DFT results

| compound | space group | system | theory | result |
|---|---|---|---|---|
| cadmium tin oxide (CdSnO$_{3}$) | R32, #155 | biaxial ε$_{∥}$ = +1.5%, (11$\bar{2}$0) plane | MACE-MPA-0+D3(BJ) (machine-learned potential) | energy relative to the unstrained structure 3.348 meV atom⁻¹; average in-plane stress (tensile positive) 2.686 GPa |
| hafnium niobium nitride (Hf$_{3}$NbN$_{4}$) | R$\bar{3}$m, #166 | biaxial ε$_{∥}$ = -1%, (0001) plane | RPBE | energy relative to the unstrained structure 3.066 meV atom⁻¹; average in-plane stress (tensile positive) -4.191 GPa |
| Na$_{2}$HCl | R$\bar{3}$m, #166 | +1% biaxial (10$\bar{1}$0) strain at constant perpendicular cell length | DFT (PBE) | energy relative to the unstrained structure 0.497 meV atom⁻¹; average in-plane stress (tensile positive) 0.502 GPa |
| orthorhombic tridymite (SiO$_{2}$) | C222$_{1}$, #20 | under uniaxial strain of +1.5% in the [100] direction | non-SCC DFTB (tight binding) | energy relative to the unstrained structure 0.435 meV atom⁻¹; uniaxial stress σ (positive in tension) 0.667 GPa |
| GaTe | - | sheet, +1.2% biaxial strain in its plane | DFT-LDA | energy relative to the unstrained structure 2.297 meV atom⁻¹; average in-plane stress (tensile positive) 0.928 N/m |
| Co-Fe-Ni compound CoFeNi$_{2}$ | P4mm, #99 | under uniaxial strain of -1% in the [001] direction | EAM (force field) | energy relative to the unstrained structure 0.230 meV atom⁻¹; uniaxial stress σ (positive in tension) -0.630 GPa |
| Zr3Si3N8 | R3 | -1% uniaxial strain along [0001] | MACE-MPA-0+D3(BJ) (machine-learned potential) | energy relative to the unstrained structure 0.810 meV atom⁻¹; uniaxial stress σ (positive in tension) -2.262 GPa |
| Cd$_{3}$Se$_{2}$Te | Cmc2$_{1}$, #36 | under uniaxial strain of -3.6% in the [100] direction | bond-order (force field) | energy relative to the unstrained structure 4.638 meV atom⁻¹; uniaxial stress σ (positive in tension) -1.715 GPa |
| cubic perovskite CsMgF$_{3}$ | - | biaxial ε$_{∥}$ = +0.8%, (001) plane | DFT (PBE) | energy relative to the unstrained structure 0.592 meV atom⁻¹; average in-plane stress (tensile positive) 0.761 GPa |
| wurtzite InSb | P6$_{3}$mc, #186 | under uniaxial strain of +0.8% in the [1$\bar{1}$00] direction | SevenNet-0 (machine-learned potential) | energy relative to the unstrained structure 0.261 meV atom⁻¹; uniaxial stress σ (positive in tension) 0.285 GPa |
| Ni$_{4}$SiGe$_{3}$ | Pmn2$_{1}$, #31 | under uniaxial strain of -1.5% in the [001] direction | PET-OMat-S (machine-learned potential) | energy relative to the unstrained structure 0.840 meV atom⁻¹; uniaxial stress σ (positive in tension) -1.321 GPa |
| cubic CsPbCl$_{3}$ | - | +1.6% biaxial (111) strain at constant perpendicular cell length | DFT (PBEsol) | energy relative to the unstrained structure 2.544 meV atom⁻¹; average in-plane stress (tensile positive) 0.794 GPa |
| wurtzite AlSb | P6$_{3}$mc, #186 | biaxial ε$_{∥}$ = -2.25%, (10$\bar{1}$0) plane | DFT-LDA | energy relative to the unstrained structure 10.87 meV atom⁻¹; average in-plane stress (tensile positive) -2.781 GPa |
| cuprostibite (Cu$_{2}$Sb) | - | biaxial ε$_{∥}$ = -0.75%, (001) plane | PET-OMAD-S (machine-learned potential) | energy relative to the unstrained structure 0.706 meV atom⁻¹; average in-plane stress (tensile positive) -0.970 GPa |
| Al$_{2}$TeSe | R3m, #160 | strained +2.25% in shear between [11$\bar{2}$0] and [0001] | SevenNet-l3i5+D3(BJ) (machine-learned potential) | energy relative to the unstrained structure 0.335 meV atom⁻¹; tangential stress 0.164 GPa |
| Sn$_{2}$S$_{3}$Se | Imm2, #44 | biaxial ε$_{∥}$ = +1.5%, (001) plane | PBE+D3(BJ) | energy relative to the unstrained structure 2.222 meV atom⁻¹; average in-plane stress (tensile positive) 0.948 GPa |
| tantalum niobium phosphide (TaNbP$_{2}$) | Imm2, #44 | strained +4.5% in shear between [010] and [001] | DFT (PBE) | energy relative to the unstrained structure 10.48 meV atom⁻¹; tangential stress 4.883 GPa |
| GeSi7 | R3m | -1.5% biaxial strain in the (0001) plane | MACE-MPA-0 (machine-learned potential) | energy relative to the unstrained structure 5.734 meV atom⁻¹; average in-plane stress (tensile positive) -3.008 GPa |
| Sc$_{2}$TeSe | P3m1, #156 | biaxial ε$_{∥}$ = -1.6%, (0001) plane | PBE+D3(BJ) | energy relative to the unstrained structure 3.804 meV atom⁻¹; average in-plane stress (tensile positive) -1.592 GPa |
| 2H-WSe$_{2}$ | - | biaxial ε$_{∥}$ = -1.2%, (0001) plane | PET-OMat-S+D3(BJ) (machine-learned potential) | energy relative to the unstrained structure 4.088 meV atom⁻¹; average in-plane stress (tensile positive) -2.783 GPa |
| MoS2 | - | sheet, +1.5% biaxial strain in its plane | MACE-MPA-0 (machine-learned potential) | energy relative to the unstrained structure 7.863 meV atom⁻¹; average in-plane stress (tensile positive) 2.706 N/m |
| tin silicide (SnSi$_{3}$) | R3m, #160 | biaxial ε$_{∥}$ = +3%, (0001) plane | DFT-LDA | energy relative to the unstrained structure 20.58 meV atom⁻¹; average in-plane stress (tensile positive) 4.546 GPa |
| w-BN | - | under uniaxial strain of +3% in the [0001] direction | r2SCAN meta-GGA | energy relative to the unstrained structure 16.14 meV atom⁻¹; uniaxial stress σ (positive in tension) 28.04 GPa |
| Ga$_{4}$Al$_{2}$P$_{3}$Sb$_{3}$ | P$\bar{4}$m2, #115 | under uniaxial strain of +2.4% in the [110] direction | DFT (PBE) | energy relative to the unstrained structure 3.057 meV atom⁻¹; uniaxial stress σ (positive in tension) 1.713 GPa |
| GeSi3 | P3m1 | -1.6% uniaxial strain along [0001] | DFT (PBEsol) | energy relative to the unstrained structure 3.257 meV atom⁻¹; uniaxial stress σ (positive in tension) -3.121 GPa |
| aluminum gallium antimonide (AlGa$_{3}$Sb$_{4}$) | P$\bar{4}$3m, #215 | uniaxially strained by +2.4% along [111], zero transverse strain | DFT (PBE) | energy relative to the unstrained structure 4.551 meV atom⁻¹; uniaxial stress σ (positive in tension) 2.078 GPa |
| novgorodovaite (CaCH$_{2}$O$_{3}$Cl) | - | biaxial ε$_{∥}$ = -1%, (001) plane | PET-OMat-S+D3(BJ) (machine-learned potential) | energy relative to the unstrained structure 1.081 meV atom⁻¹; average in-plane stress (tensile positive) -1.492 GPa |
| tin magnesium oxide (SnMgO$_{2}$) | P2$_{1}$/m, #11 | -1.5% biaxial (001) strain at constant perpendicular cell length | PBE+D3(BJ) | energy relative to the unstrained structure 1.832 meV atom⁻¹; average in-plane stress (tensile positive) -1.329 GPa |
| vacancy-ordered double perovskite Cs$_{2}$SnI$_{6}$ | - | +1% biaxial (110) strain at constant perpendicular cell length | MACE-MPA-0 (machine-learned potential) | energy relative to the unstrained structure 0.597 meV atom⁻¹; average in-plane stress (tensile positive) 0.192 GPa |
| B1 ScN | - | -2.25% biaxial (001) strain at constant perpendicular cell length | SCAN | energy relative to the unstrained structure 25.67 meV atom⁻¹; average in-plane stress (tensile positive) -15.81 GPa |
| indium gallium nitride (InGaN$_{2}$) | P3m1, #156 | under uniaxial strain of -1% in the [0001] direction | DFT (PBEsol) | energy relative to the unstrained structure 1.195 meV atom⁻¹; uniaxial stress σ (positive in tension) -2.510 GPa |
| As2Te3 | - | sheet, -0.75% uniaxial strain along a shortest lattice vector | PET-MAD-S 1.6+D3(BJ) (machine-learned potential) | energy relative to the unstrained structure 0.237 meV atom⁻¹; uniaxial stress as force per unit width (positive for tension) -0.254 N/m |